- silicon (100) surface, initially bare with p(2×2) buckled dimers, after adsorption of 6.8 × 10¹⁴ HCl molecules/cm², removal of one surface atom as SiCl2(g), 1.18 nm² cell: HSE06//r²SCAN+rVV10 (remark: not checked against measurements; a rebuilt layer, which a real surface needn't reach; an upper bound) removal energy (at the easiest site found, with any ligands taken from the surface) 1.49 eV